PuU$_{3}$Cs$_{2}$O$_{12}$ (R$\bar{3}$m) was studied in r²SCAN, where its d$_{NN}$(U–O) equals 2.01 Å, its d$_{NN}$(Pu–O) equals 2.22 Å and its d$_{NN}$(Cs–O) equals 3.46 Å.

Within r²SCAN, CuBaAs$_{2}$O$_{7}$ (P2$_{1}$/c) is found to have a d$_{NN}$(As–O) of 1.65 Å, a d$_{NN}$(Cu–O) of 1.92 Å and a d$_{NN}$(Ba–O) of 2.64 Å.

Within r2SCAN+rVV10, PuAgCs$_{2}$Cl$_{6}$ (Fm$\bar{3}$m) is found to have a d$_{NN}$(Ag–Cl) of 2.69 Å, a d$_{NN}$(Pu–Cl) of 2.69 Å and a d$_{NN}$(Cs–Cl) of 3.80 Å.

Within r²SCAN, PuPbF$_{6}$ (R$\bar{3}$m) is found to have a d$_{NN}$(Pu–F) of 2.16 Å and a d$_{NN}$(Pb–F) of 2.44 Å.

BiAu$_{2}$Ca$_{2}$ (Cmmm) was studied in r2SCAN+rVV10, where its shortest Au–Au distance equals 2.75 Å, its d$_{NN}$(Au–Bi) equals 3.00 Å and its d$_{NN}$(Ca–Au) equals 3.11 Å.

ZrY$_{5}$P$_{6}$ (C2/m) was studied in r²SCAN, where its d$_{NN}$(Zr–P) equals 2.72 Å and its d$_{NN}$(Y–P) equals 2.80 Å.

Be$_{2}$PtCo (Fm$\bar{3}$m) was studied in r²SCAN, where its d$_{NN}$(Co–Be) equals 2.35 Å and its d$_{NN}$(Pt–Be) equals 2.35 Å.

Na3TlO2 (Pnma) was studied in r²SCAN, where its d$_{NN}$(Na–O) equals 2.28 Å and its d$_{NN}$(Tl–O) equals 2.32 Å.

Within r²SCAN, AuSc$_{3}$C (I4/mcm) is found to have a d$_{NN}$(Sc–C) of 2.26 Å and a d$_{NN}$(Sc–Au) of 2.86 Å.

SrPdZrS3 (P21/m) was studied in r²SCAN, where its d$_{NN}$(Pd–S) equals 2.44 Å, its d$_{NN}$(Zr–S) equals 2.50 Å and its d$_{NN}$(Sr–S) equals 2.98 Å.

Within r2SCAN+U+rVV10, Tl2MoOF5 (I4mm) is found to have a d$_{NN}$(Mo–O) of 1.71 Å, a d$_{NN}$(Mo–F) of 1.96 Å and a d$_{NN}$(Tl–F) of 2.88 Å.

MgMnO3 (Pnma) was studied in r2SCAN+U, where its d$_{NN}$(Mn–O) equals 1.88 Å and its d$_{NN}$(Mg–O) equals 2.03 Å.

Within r²SCAN, Zr5Si2As2 (Cmce) is found to have a shortest Si–Si distance of 2.50 Å, a d$_{NN}$(Zr–As) of 2.77 Å and a d$_{NN}$(Zr–Si) of 2.77 Å.

Mo$_{2}$TbNa$_{3}$O$_{6}$ (C2/m) was studied in r2SCAN+U, where its d$_{NN}$(Mo–O) equals 2.17 Å, its d$_{NN}$(Tb–O) equals 2.27 Å and its d$_{NN}$(Na–O) equals 2.35 Å.

Within r²SCAN, Ru$_{6}$V$_{5}$Ge (P2/m) is found to have a d$_{NN}$(V–Ru) of 2.53 Å and a d$_{NN}$(Ru–Ge) of 2.54 Å.

Be$_{2}$PH (Pm) was studied in r²SCAN, where its d$_{NN}$(Be–H) equals 1.43 Å and its d$_{NN}$(Be–P) equals 2.15 Å.

Within r2SCAN+rVV10, C$_{40}$H$_{26}$Br$_{2}$ (C2) is found to have a d$_{NN}$(C–H) of 1.08 Å, a shortest C–C distance of 1.36 Å and a d$_{NN}$(C–Br) of 1.90 Å.

Mn$_{2}$Sr$_{2}$O$_{4}$Te (Pnma) was studied in r²SCAN, where its d$_{NN}$(Mn–O) equals 1.90 Å, its d$_{NN}$(Sr–O) equals 2.45 Å and its d$_{NN}$(Mn–Te) equals 2.92 Å.

Within r2SCAN+U, CoCu$_{2}$Ac$_{3}$O$_{9}$ (P$\bar{3}$m1) is found to have a d$_{NN}$(Co–O) of 1.93 Å, a d$_{NN}$(Cu–O) of 1.96 Å and a d$_{NN}$(Ac–O) of 2.77 Å.

HfTi5Ru4 (P4/mmm) was studied in r²SCAN, where its d$_{NN}$(Ti–Ru) equals 2.64 Å and its d$_{NN}$(Hf–Ti) equals 2.97 Å.

Within r2SCAN+rVV10, Na$_{3}$K$_{2}$I$_{5}$ (C2/m) is found to have a d$_{NN}$(Na–I) of 3.04 Å and a d$_{NN}$(K–I) of 3.54 Å.

Within r²SCAN, Zn$_{8}$Zr$_{3}$Sc (P3m1) is found to have a shortest Zn–Zn distance of 2.55 Å, a d$_{NN}$(Zr–Zn) of 3.00 Å and a d$_{NN}$(Sc–Zn) of 3.03 Å.

Cs$_{4}$Br$_{3}$Cl (Cmmm) was studied in r2SCAN+rVV10, where its d$_{NN}$(Cs–Cl) equals 3.51 Å and its d$_{NN}$(Cs–Br) equals 3.58 Å.

Within r²SCAN, Zn$_{2}$Ni$_{9}$Ge (P4/mmm) is found to have a d$_{NN}$(Ni–Ge) of 2.49 Å, a shortest Ni–Ni distance of 2.49 Å and a d$_{NN}$(Ni–Zn) of 2.49 Å.